Simulation summary

Compound & Space group & Method & Result & measured \\
\hline
ZnO & Pnma, #62 & r2SCAN shifted to the HSE06 gap & n(0) 1.93; electronic dielectric constant 3.72; refractive index at 589 nm 2.02; Δn (long-wavelength limit) 0.029; refractive-index anisotropy at 589 nm 0.060; direct absorption edge (α = 1 μm⁻¹) 2.60 eV & ZnO (hexagonal, P63mc): refractive index 2.02 (anisotropic); ZnO (wurtzite, P63mc): electronic permittivity 3.72 (low temperature); ZnO (zincite, P63mc): size of the birefringence 0.016 (at 589 nm, uniaxial positive) \\
Na4SiS4 & P-42_1c, #114 & r2SCAN shifted to the HSE06 gap & n(0) 1.94; electronic dielectric constant 3.75; refractive index at 589 nm 2.00; Δn (long-wavelength limit) 0.011; refractive-index anisotropy at 589 nm 0.012; reciprocal dispersive power 22 & - \\
CdRhF6 & R-3, #148 & r2SCAN shifted to the HSE06 gap & n(0) 1.73; electronic dielectric constant 3.01; refractive index at 589 nm 1.86; Δn (long-wavelength limit) 0.048; refractive-index anisotropy at 589 nm 0.153; direct absorption edge (α = 1 μm⁻¹) 2.24 eV & - \\
Ba2SrV2O8 & R-3m, #166 & r2SCAN shifted to the HSE06 gap & n(0) 1.95; electronic dielectric constant 3.81; refractive index at 589 nm 1.99; Δn (long-wavelength limit) 0.030; refractive-index anisotropy at 589 nm 0.032; reciprocal dispersive power 33 & - \\
Na2MnI2Cl2 & C2/m, #12 & r2SCAN+U+rVV10 shifted to the HSE06 gap & n(0) 1.85; electronic dielectric constant 3.41; refractive index at 589 nm 1.89; Δn (long-wavelength limit) 0.080; refractive-index anisotropy at 589 nm 0.095; reciprocal dispersive power 27 & - \\
K3Y2PuS6 & C2/m, #12 & r2SCAN+rVV10 shifted to the HSE06 gap & n(0) 2.07; electronic dielectric constant 4.30; refractive index at 589 nm 2.15; Δn (long-wavelength limit) 0.124; refractive-index anisotropy at 589 nm 0.155; direct absorption edge (α = 1 μm⁻¹) 3.06 eV & - \\
CaYb(CN2)I2 & Cm, #8 & r2SCAN shifted to the HSE06 gap with spin–orbit coupling & n(0) 1.96; electronic dielectric constant 3.83; refractive index at 589 nm 2.06; Δn (long-wavelength limit) 0.235; refractive-index anisotropy at 589 nm 0.277; direct absorption edge (α = 1 μm⁻¹) 2.64 eV & - \\
Rb2MnFeCl6 & Immm & r2SCAN+U+rVV10 shifted to the HSE06 gap & n(0) 1.79; electronic dielectric constant 3.19; refractive index at 589 nm 1.82; reciprocal dispersive power 33; direct absorption edge (α = 1 μm⁻¹) 4.37 eV; calculated energy difference ΔE (absorption onset minus band gap) 0.79 eV & - \\
CsNaMnCl6 & P312 & r2SCAN+U+rVV10 shifted to the HSE06 gap & n(0) 1.80; electronic dielectric constant 3.23; refractive index at 589 nm 1.94; Δn (long-wavelength limit) 0.002; refractive-index anisotropy at 589 nm 0.003; direct absorption edge (α = 1 μm⁻¹) 2.50 eV & - \\
CdCl6 & P-1, #2 & r2SCAN+rVV10 shifted to the HSE06 gap & n(0) 1.93; electronic dielectric constant 3.73; refractive index at 589 nm 2.00; Δn (long-wavelength limit) 0.673; refractive-index anisotropy at 589 nm 0.793; direct absorption edge (α = 1 μm⁻¹) 3.83 eV & - \\
double perovskite Cs2BiCuCl6 & - & r2SCAN+rVV10 shifted to the HSE06 gap & n(0) 2.12; electronic dielectric constant 4.48; refractive index at 589 nm 2.28; direct absorption edge (α = 1 μm⁻¹) 3.19 eV; calculated energy difference ΔE (absorption onset minus band gap) 1.10 eV; direct absorption edge (α = 10 μm⁻¹) 3.22 eV & - \\
C10H14B2Cl4N2O4Pd & P-1, #2 & r2SCAN+rVV10 shifted to the HSE06 gap & n(0) 1.78; electronic dielectric constant 3.17; refractive index at 589 nm 1.82; Δn (long-wavelength limit) 0.255; refractive-index anisotropy at 589 nm 0.283; reciprocal dispersive power 24 & - \\
KGeNbO5 & C2/c, #15 & r2SCAN shifted to the HSE06 gap & n(0) 1.96; electronic dielectric constant 3.84; refractive index at 589 nm 2.01; Δn (long-wavelength limit) 0.129; refractive-index anisotropy at 589 nm 0.150; reciprocal dispersive power 25 & - \\
Tl2AuCl4 & P4/mmm, #123 & r2SCAN+rVV10 shifted to the HSE06 gap & n(0) 2.14; electronic dielectric constant 4.59; refractive index at 589 nm 1.51; Δn (long-wavelength limit) 0.329; refractive-index anisotropy at 589 nm 0.685; direct absorption edge (α = 1 μm⁻¹) 1.79 eV & - \\
Ba2MgAsP & Cmc2_1, #36 & r2SCAN+rVV10 shifted to the HSE06 gap & n(0) 2.80; electronic dielectric constant 7.86; refractive index at 589 nm 3.39; Δn (long-wavelength limit) 0.088; refractive-index anisotropy at 589 nm 0.127; direct absorption edge (α = 1 μm⁻¹) 1.64 eV & - \\
Cs4K2BiAs & P-6m2, #187 & r2SCAN+rVV10 shifted to the HSE06 gap & n(0) 2.69; electronic dielectric constant 7.22; refractive index at 589 nm 1.47; Δn (long-wavelength limit) 0.084; refractive-index anisotropy at 589 nm 1.510; direct absorption edge (α = 1 μm⁻¹) 0.92 eV & - \\
Sr2ScGaS5 & Cmc21 & r2SCAN shifted to the HSE06 gap & n(0) 2.31; electronic dielectric constant 5.33; refractive index at 589 nm 2.42; Δn (long-wavelength limit) 0.049; refractive-index anisotropy at 589 nm 0.066; reciprocal dispersive power 15 & - \\
Tl2HgMnCl6 & C2/m & r2SCAN+U+rVV10 shifted to the HSE06 gap & n(0) 2.05; electronic dielectric constant 4.21; refractive index at 589 nm 2.14; Δn (long-wavelength limit) 0.041; refractive-index anisotropy at 589 nm 0.047; direct absorption edge (α = 1 μm⁻¹) 3.17 eV & - \\
BaMg2(PO4)2 & P-3, #147 & r2SCAN shifted to the HSE06 gap & n(0) 1.54; electronic dielectric constant 2.36; refractive index at 589 nm 1.55; Δn (long-wavelength limit) 0.006; refractive-index anisotropy at 589 nm 0.006; reciprocal dispersive power 75 & - \\
CaTiO3 & P2_1/c, #14 & r2SCAN shifted to the HSE06 gap & n(0) 1.97; electronic dielectric constant 3.88; refractive index at 589 nm 2.01; Δn (long-wavelength limit) 0.037; refractive-index anisotropy at 589 nm 0.041; reciprocal dispersive power 32 & CaTiO3 (Pnma): electronic permittivity 6 (300 K); CaTiO3 (perovskite, Pnma): refractive index 2.34 (natural mineral), size of the birefringence 0.017 (at 589 nm) \\
Tl2AgTaS4 & P2_1/c, #14 & r2SCAN+rVV10 shifted to the HSE06 gap & n(0) 2.62; electronic dielectric constant 6.87; refractive index at 589 nm 2.86; Δn (long-wavelength limit) 0.055; refractive-index anisotropy at 589 nm 0.108; reciprocal dispersive power 7.7 & - \\
SrMg3SnN4 & I4_1/a, #88 & r2SCAN shifted to the HSE06 gap & n(0) 2.27; electronic dielectric constant 5.14; refractive index at 589 nm 2.41; Δn (long-wavelength limit) 0.037; refractive-index anisotropy at 589 nm 0.050; direct absorption edge (α = 1 μm⁻¹) 2.60 eV & - \\
PbPu2O6 & C2/m & r2SCAN shifted to the HSE06 gap & n(0) 2.09; electronic dielectric constant 4.36; refractive index at 589 nm 2.17; Δn (long-wavelength limit) 0.367; refractive-index anisotropy at 589 nm 0.397; reciprocal dispersive power 16 & - \\
Fe9Ti7O24 & P1, #1 & r2SCAN+U shifted to the HSE06 gap & n(0) 2.36; electronic dielectric constant 5.58; refractive index at 589 nm 2.56; Δn (long-wavelength limit) 0.142; refractive-index anisotropy at 589 nm 0.175; direct absorption edge (α = 1 μm⁻¹) 2.29 eV & - \\
Ra2SnO4 & I4/mmm, #139 & r2SCAN shifted to the HSE06 gap & n(0) 1.98; electronic dielectric constant 3.91; refractive index at 589 nm 2.02; Δn (long-wavelength limit) 0.029; refractive-index anisotropy at 589 nm 0.033; reciprocal dispersive power 33 & - \\
C12H10MnN4O10 & C2/c, #15 & r2SCAN+rVV10 shifted to the HSE06 gap & n(0) 1.74; electronic dielectric constant 3.04; refractive index at 589 nm 1.78; Δn (long-wavelength limit) 0.180; refractive-index anisotropy at 589 nm 0.199; reciprocal dispersive power 26 & - \\
BaCuSi2O6 & I41/acd & r2SCAN shifted to the HSE06 gap & n(0) 1.66; electronic dielectric constant 2.77; refractive index at 589 nm 1.68; Δn (long-wavelength limit) 0.037; refractive-index anisotropy at 589 nm 0.045; reciprocal dispersive power 48 & - \\
CsBiSe2 & R-3m, #166 & r2SCAN+rVV10 shifted to the HSE06 gap & n(0) 2.93; electronic dielectric constant 8.56; refractive index at 589 nm 3.47; Δn (long-wavelength limit) 0.255; refractive-index anisotropy at 589 nm 0.481; direct absorption edge (α = 1 μm⁻¹) 2.26 eV & - \\
Ac(HF)(BF4)2F & P2_1/m, #11 & r2SCAN shifted to the HSE06 gap & n(0) 1.38; electronic dielectric constant 1.91; refractive index at 589 nm 1.39; Δn (long-wavelength limit) 0.007; refractive-index anisotropy at 589 nm 0.007; reciprocal dispersive power 130 & - \\
RaTa6O16 & Amm2, #38 & r2SCAN shifted to the HSE06 gap & n(0) 2.15; electronic dielectric constant 4.63; refractive index at 589 nm 2.22; Δn (long-wavelength limit) 0.212; refractive-index anisotropy at 589 nm 0.250; reciprocal dispersive power 25 & - \\
LiRuF4 & P21/c & r2SCAN shifted to the HSE06 gap & n(0) 1.80; electronic dielectric constant 3.24; refractive index at 589 nm 1.91; Δn (long-wavelength limit) 0.176; refractive-index anisotropy at 589 nm 0.311; reciprocal dispersive power 5.6 & - \\
Rb3TaPo2S2 & Fmm2, #42 & r2SCAN+rVV10 shifted to the HSE06 gap & n(0) 2.19; electronic dielectric constant 4.82; refractive index at 589 nm 2.48; Δn (long-wavelength limit) 0.190; refractive-index anisotropy at 589 nm 0.512; direct absorption edge (α = 1 μm⁻¹) 2.22 eV & - \\